Crystal & Theory & Remark & Result \\
\hline
the gas-phase dissociative electron attachment e⁻ + TiMe → Ti + CH3⁻ & B2GP-PLYP-D3(BJ)//ωB97X-D3(BJ) & not checked against measurements; a ground state's spin is unsure & thermochemical threshold energy at 0 K 2.04 eV \\
the gas-phase reaction TaCl4(NEt2) → TaCl3(NEt2) + Cl & a collision-limit estimate on CCSD(T)//PBE0-D3(BJ) & not checked against measurements & log10 of an upper bound on the high-pressure rate constant in s⁻¹ (200 °C) -22.5; log10 of an upper bound on the high-pressure rate constant in s⁻¹ (300 °C) -15.5; log10 of an upper bound on the high-pressure rate constant in s⁻¹ (400 °C) -10.7 \\